formula, system, theory, remark, result
chlorine-terminated silicon (100) in the 2×1 reconstruction (one Cl at each end of every dimer), "one impact of a neutral 25 eV Ne atom, incident along the normal, on a line that passes 1.91 Å from Si 1.2 Å below the top and 0.14 Å from Si 2.5 Å below the top, slab at 0 K, depths below the host's highest atom, negative above it", r2SCAN molecular dynamics, "the slab is thin for this impact; one trajectory, not a mean", depth of the projectile (at 26.2 fs) 0.04 Å; depth of the projectile (at 30.7 fs) 0.68 Å; depth of the projectile (at 37.3 fs) 1.40 Å; depth of the projectile (at 61.6 fs) 1.01 Å; depth of the projectile (at 120.2 fs) -0.76 Å; depth of the projectile (at 225.2 fs) -2.32 Å
"monolayer hexagonal BN (h-BN), freestanding", "one impact of a neutral 25 eV Ar atom, incident along the normal, on a line that passes 0.71 Å from B at the top and 0.73 Å from N at the top, slab at 0 K, depths below the host's highest atom, negative above it", r2SCAN molecular dynamics, "one trajectory, not a mean", depth of the projectile (at 81.5 fs) -1.25 Å; depth of the projectile (at 110.1 fs) -1.81 Å